| crystal | symmetry | case | method | remark | calculated band gap [eV] | experiment |
|---|---|---|---|---|---|---|
| VNi2Ge | P21/m | - | DFT (PBEsol) | - | 0.0 | - |
| Cs3RhF6 | C2/m | +2% uniaxial strain along [010], other dimensions held | HSE06 hybrid DFT | - | 4.6 | - |
| Al2B6N5P3 | P3m1 | +2% uniaxial strain along [1-100] | r2SCAN0 | - | 1.7 | - |
| Al<sub>2</sub>AsGaInSb<sub>3</sub> | Pm, no. 6 | under biaxial strain of +2% in the (001) plane | HSE06 hybrid DFT | - | 0.2 | - |
| YN2 | Fm-3m | - | r2SCAN meta-GGA | - | 0.0 | - |
| SbSeO | I4/mmm | on the lattice of SbSO | sX-LDA | - | 0.0 | - |
| CuInO<sub>6</sub>Sn<sub>2</sub> | R3, no. 146 | - | MVS | - | 0.0 | - |
| C<sub>6</sub>Ge<sub>3</sub>Si | R3m, no. 160 | - | TPSS | - | 0.0 | - |
| AgCdCuSiTe<sub>4</sub> | I-4, no. 82 | ε<sub>biax</sub> = +1.6% in the (001) plane, all other strains zero | HSEsol | - | 1.0 | - |
| Si<sub>2</sub>N<sub>2</sub>O (disilicon dinitride oxide) | Cmc2<sub>1</sub>, no. 36 | +2.4% shear deformation between [100] and [001] | DFT-LDA | - | 5.2 | - |
| Br<sub>2</sub>ClNa<sub>3</sub> | P-3m1, no. 164 | - | HSEsol+SOC | - | 5.2 | - |
| KVSe2O8 | C2/m | on the lattice of KVS2O8 | HSE06 hybrid DFT | - | 3.0 | - |
| C<sub>6</sub>H<sub>8</sub>Cl<sub>2</sub>N<sub>2</sub>Pd | P2/c, no. 13 | ε<sub>biax</sub> = +2% in the (010) plane, all other strains zero | B3LYP | - | 3.4 | - |
| carbon tetrafluoride phase II | - | pressure: 3 GPa | rVV10 | - | 9.4 | - |
| CuTa<sub>2</sub>O<sub>6</sub> (copper(II) tantalate) | P4<sub>2</sub>/mnm, no. 136 | - | HSE06 hybrid DFT | - | 2.9 | CuTa2O6 (phase not stated): band gap = 2.4 eV (approximate) |
| Ga<sub>5</sub>InSe<sub>3</sub>Te<sub>3</sub> | Cm, no. 8 | pressure: 1 GPa | HSE06+D3(BJ) | - | 1.6 | - |
| CuO<sub>2</sub>V | P6<sub>3</sub>/mmc, no. 194 | lattice parameters set to ScCuO<sub>2</sub> values | r2SCAN+SOC | - | 0.2 | - |
| AlB<sub>5</sub>V<sub>4</sub> | Amm2, no. 38 | pressure: 4.5 GPa | r2SCAN meta-GGA | - | 0.0 | - |
| AlN<sub>4</sub>Sc<sub>3</sub> | P2/m, no. 10 | - | optB88-vdW | - | 0.3 | - |
| AlO<sub>3</sub>Si | P-31m, no. 162 | under biaxial strain of +1% in the (0001) plane | r2SCAN0 | - | 7.9 | - |
| Cu<sub>3</sub>Ni<sub>5</sub> | Cmmm, no. 65 | - | HSE12s | - | 0.0 | - |
| Ag<sub>3</sub>Al<sub>3</sub>Co<sub>2</sub> | P4/mmm, no. 123 | - | SOGGA | - | 0.0 | - |
| Cr2MoS2Se4 | P3m1 | - | HSEsol | - | 1.1 | - |
| Cu2SiSe3 | Cc | -1.6% biaxial strain in the (010) plane | DFT (PBEsol) | - | 0.4 | - |
| In4GaB2P7 | Imm2 | +3% biaxial strain in the (010) plane, other dimensions held | r2SCAN meta-GGA | - | 0.6 | - |
| Ta<sub>2</sub>Si (ditantalum silicide) | I4/mcm, no. 140 | - | HISS | - | 0.0 | band gap = 0 eV (metallic, no gap) |
| CdCl<sub>6</sub>Si | R-3, no. 148 | - | HSE06 hybrid DFT | - | 3.6 | - |
| Cd<sub>5</sub>Hg<sub>2</sub>Te<sub>7</sub> | R3m, no. 160 | under biaxial strain of +1.5% in the (0001) plane | vdW-DF-C09 | doubtful: the gap is so narrow that the bands may be crossed or inverted | 0.1 | - |
| Pt<sub>4</sub>Se<sub>7</sub>Te | P3m1, no. 156 | - | r2SCAN+SOC | - | 0.0 | - |
| AlAu<sub>5</sub>Zn<sub>4</sub> | P4/mmm, no. 123 | lattice parameters set to Pd<sub>5</sub>Zn<sub>4</sub>Al values | HSE12+SOC | - | 0.0 | - |
| Ba<sub>2</sub>In<sub>2</sub>OP<sub>2</sub> | I4/mmm, no. 139 | - | HSE06 hybrid DFT | - | 0.0 | - |
| Sr2Cr2O5 | Pmmm | spins ferromagnetic | revTPSS | - | 0.0 | - |